methylated silica glass (SiCOH) with equal numbers of methyl groups and Si atoms (simulation cell Si$_{22}$C$_{22}$O$_{33}$H$_{66}$), reaction Si-CH3 + H2 → Si-H + CH4 of one molecule with one Si-CH3 bond, one bond chosen as representative, 1.85 Å long, coordination 3 O + 1 C at the attacked Si and 3 H + 1 Si at the leaving C, angles to the bond at that C 110°, 111°, 112° by r2SCAN on r2SCAN+rVV10 geometries (remark: not checked against measurements; the glass is a bond-switching model) → ΔE(free molecule + empty glass → pre-reaction complex) 0.09 eV
low-density a-InGaZnO$_4$ (ρ = 5.24 g/cm³), O atom (bonded to 2 In, 1 Ga and 1 Zn at 1.93 to 2.22 Å), quenched structure 5, no defects by HSE06 on r2SCAN geometries (remark: such values missed their lab check; a learned potential made the glass) → electric quadrupole coupling constant C_Q of the O-17 nucleus 3.07 MHz
w-aluminium nitride, As substitutional on Al (AsAl) by G0W0 from r2SCAN + r2SCAN relaxation energies (remark: a charge may not be stable; the host's gap may be too narrow; not converged with the cell's size; not checked against measurements) → E(-/0) - E$_{VBM}$ 5.03 eV, E(2-/-) - E$_{VBM}$ 4.90 eV
bond scission of adsorbed CHNH$_2$ that gives NH$_2$* and CH* on the Si-terminated (10$\bar{1}$2) surface of TaSi$_2$ by harmonic transition-state theory on RPBE//rev-vdW-DF2 → log₁₀(k_−1/s⁻¹), reverse step, per site with θ = 1 for each reacting adsorbate, T = 300 °C -6.2
clean Ru(0001), isopropoxodimethylaluminium adsorbed, surface cell area 1.01 nm² by r2SCAN+rVV10 → d(Al_ads–Ru_surf), shortest 2.53 Å, d(O_ads–Ru_surf), shortest 2.18 Å, d(C_ads–Ru_surf), shortest 2.53 Å, maximum relative elongation of the molecule's Al–O bonds on adsorption 4 %, q$_{Bader}$ of the adsorbed molecule 0.25 e
m-HfO$_2$ (011) slab in vacuum (P21/c, 8 cation layers), 1×2 surface cell, no adsorbates by one-shot HSE06 on r2SCAN+rVV10 orbitals and geometries (remark: not checked against measurements) → surface energy per unit area (mean of both faces) 1.61 J/m², energy measured from that of the bulk P21/c monoclinic structure 469.4 meV per cation
Si3≡C• center with its central C replaced by B near the polar-face 4H-SiC/SiO$_2$ interface, 0.9 Å into the 4H-SiC from its (000$\bar{1}$) carbon-face interface with SiO$_2$ (interface 2) by HSE (remark: one site in one model; not checked against measurements) → passivation reaction energy (negative if exothermic) exchanging atoms with α-rhombohedral B and graphite (Fermi level at mid-gap of 4H-SiC) 0.87 eV
3C-SiC (F-43m) containing 1.8×10²¹ cm⁻³ of substitutional In_C (3.7% of the C sublattice), neutral dopants in a periodic supercell, undoped r2SCAN lattice parameters, without SOC by TASK on r2SCAN geometries (remark: not checked against measurements) → dopant-induced shift ΔE of the lowest-lying sublevel of the majority-spin valence-band edge -0.267 eV, spectral weight carried by the lowest level split from the top of the valence band, for majority spin 79 %, ΔE$_{VBM}$ (doped − undoped, 2nd-lowest sublevel, maj. spin) 2.153 eV, majority-spin spectral weight of the second-lowest level of the split valence band edge 11 %